- 4H-SiC in P63mc, Sc on C's site, 4H polytype, hexagonal (h) C site, charge +1, Sc relaxed off the site, like an interstitial beside a vacancy: r²SCAN + T-matrix (remark: not checked against measurements; the defect's scattering is probably a little low; a charged defect's resonance can depend on the cell's size) lowest resonance frequency of phonon scattering from scattering phase shifts, sharp and broad resonances alike 6.1 THz